Crystal, Space group, System, Method, Remark, Result
SrMgTe2, R-3m, -, HSE, doubtful: it includes the strain energy of another functional's geometry, ΔE_f -1.42 eV atom⁻¹
LaAuSe2, "Pnnm, orthorhombic", -, GGA-PBEsol, -, calculated lowest direct band-gap energy E_dir 1.409 eV
Ga3Al5As4P4, R3m, -, GGA-PBEsol, -, V/N 21.5 A^3/atom
LaEuPo2, P4/mmm, -, HSEsol, -, total magnetic moment per atom 1.76 μB/atom
BGa2As2Sb, "P3m1, trigonal", -, GGA-PBEsol, without LO-TO splitting, highest Γ-point phonon frequency 605 cm-1
Sn3TeSe8, "R-3m, rhombohedral", -, vdW-DF-cx, -, "near-Fermi-level density of states (DOS, window half-width ≈ 0.4 eV) 0.272 states/eV per atom"
Sn2Pb3Si3, "Amm2, orthorhombic", -, r²SCAN, -, V/N 31.1 A^3/atom
RbScO2, "P63/mmc, hexagonal", "uniaxial [1-100] strain of +2%, laterally clamped", PET-OMAD-S (machine-learned potential), -, E_strained − E_unstrained 3.694 meV per atom; stress along the uniaxial loading direction (positive for tension) 4.027 GPa